Simulation summary

- Fe$_{21}$Al$_2$B$_6$ (Fm$\bar{3}$m, no. 225), $\mathrm{H_{i}}$ center: r2SCAN single-atom hydrogen binding energy in the host -0.37 eV, volume occupied by a single inserted H atom 3.4 Å^3, total magnetic moment of the cell with one extra H atom relative to the pristine cell 0.39 μB, decrease in total magnetic moment on adding one H atom -0.39 μB
- MnNi$_7$As$_2$ (I4/mmm, no. 139): r2SCAN shear modulus 58 GPa, Young's modulus of elasticity 157 GPa